First-principles data

Within vdW-DF3-opt2, Ta5W3 in Im-3m is found to have a volume of 17.0 Å^3/atom. A neutral Se vacancy (site 1 of 2) in MnGa2S2Se2 in P1 (35-atom cell) was studied in hybrid DFT (HSE06), where its computed largest energy gap near the Fermi level equals 2.754 eV, its computed energy of the lowest unoccupied state relative to the highest occupied state equals 2.754 eV, its total spin magnetic moment of the cell equals 25 μB and its max. atomic spin moment m_s equals 4.526 μB. the NbCu2(11-20) surface in P6/mmm (10.6 Å film) was studied in optB86b-vdW, where its workfunction equals 4.96 eV. MgCuIn4 in I4/mcm was studied in DFT-LDA, where its DOS near E_F (about ±0.4 eV) equals 0.314 states/eV per atom. the ordered Mg0.2Cd0.8O(100) surface in I-4 (15.7 Å film) was studied in mTASK, where its electron affinity equals 4.48 eV. the VHf3NbC5(010) surface in Imm2 (6.7 Å film) was studied in MGGAC, where its DOS near E_F (about ±0.2 eV) equals 0.291 states/eV per atom. SrAuP in P213 was studied in SevenNet-0 (machine-learned potential) (remark: without LO-TO splitting), where its highest phonon wavenumber at q = 0 (without LO–TO splitting) equals 256 cm⁻¹. C_i^× in TaNb2SiC4 in P3m1 (32-atom cell, from the pure elements) was studied in hybrid DFT (HSE06) (remark: doubtful: it includes the strain energy of another functional's geometry), where its defect formation enthalpy ΔH_f equals 1.83 eV. Al_Sn in Au3SnP7 in P21/m (1 in 4) was studied in PET-OMat-S (machine-learned potential), where its ΔE_sub equals -0.92 eV. Na substituting for Mg (site 1 of 3) in Mg3ZnO4 in Cm (1 in 12) was studied in DFT (PBEsol), where its ΔE_sub equals 4.57 eV. Within DFT (PBEsol), Zn_Si (5-fold site) in NpIr2Si2 in P4/nmm (12.5% Zn) (remark: not the ground state) is found to have a DOS near E_F (about ±0.4 eV) of 1.616 states/eV per atom, a spin polarization P close to the Fermi level of 67.30 %, a total spin magnetic moment of the cell of 14.18 μB and a max. atomic spin moment m_s of 3.398 μB. the FePt3Ga(100) surface in C2/c (8.7 Å film) was studied in hybrid DFT (HSE06) (remark: doubtful: it includes the strain energy of another functional's geometry), where its surface energy per unit area equals 1.55 J/m^2. Within optB88-vdW, O_N (site 4 of 4) in Hf5TiN6 in P2/m (1 in 12) is found to have a DOS near E_F (about ±0.4 eV) of 0.336 states/eV per atom. Within r²SCAN+rVV10, the Rh4Ni(001) surface in I4/mmm (18.2 Å film) is found to have a DOS near E_F (about ±0.2 eV) of 1.507 states/eV per atom. A (100) film of La2ScGe2 (about 8 Å thick (on the ordered crystal's own axes), with Y for the outermost La) was studied in DFT (PBEsol), where its DOS near E_F (about ±0.2 eV) equals 1.259 states/eV per atom. Pd substituting for Li in ferroelectric LiNbO3 in R3c (1 in 14) was studied in PBEsol+SOC, where its total spin magnetic moment of the cell equals 0.990 μB, its max. atomic spin moment m_s equals 0.721 μB and its highest atom-resolved orbital moment m_L in absolute value equals 0.275 μB. Within optB86b-vdW, B_Si in InSiTe3 in P-31m (1 in 6) (remark: doubtful: it includes the strain energy of another functional's geometry) is found to have a ΔE_sub of 0.82 eV. Within DFT (PBEsol), Vac_O^× (next to 1 Cr, 1 Mn and 1 Te) in MnCr2TeO8 in Cmmm (24-atom cell) (remark: not the ground state) is found to have a mean outward NN displacement Δr around the defect of 0.022 Å and a maximum host-atom displacement of 0.260 Å. Ga_Ni in H2NiC2N4 in Pnnm (1 in 4) was studied in optB88-vdW, where its total spin magnetic moment of the cell equals 5 μB and its max. atomic spin moment m_s equals 1.361 μB. the Cs2LiCrBr6(10-10) surface in P-3m1 (19.3 Å film) was studied in CHGNet 0.3.0 (machine-learned potential), where its surface energy per unit area equals 0.04 J/m^2. Within DFT-LDA, Co substituting for Si in TaSi2 in P3212 (1 in 18) is found to have a DOS near E_F (about ±0.4 eV) of 0.406 states/eV per atom, a spin polarization P close to the Fermi level of -2.94 %, a total spin magnetic moment of the cell of 0.227 μB and a max. atomic spin moment m_s of 0.187 μB. Within PBEsol+SOC, Vac_Rh^× in NiRhF6 in R-3 (32-atom cell) (remark: doubtful: the moment doesn't fit the electron count, so bands are partly filled on this k-mesh) is found to have a total spin magnetic moment of the cell of 8.265 μB, a max. atomic spin moment m_s of 1.693 μB and a highest atom-resolved orbital moment m_L in absolute value of 0.132 μB. the Rh8Cu(110) surface in I4/mmm (11.3 Å film) was studied in r²SCAN+SOC, where its workfunction equals 5.09 eV. V3Mo in Immm was studied in DFT (PBEsol), where its B_0 equals 216 GPa.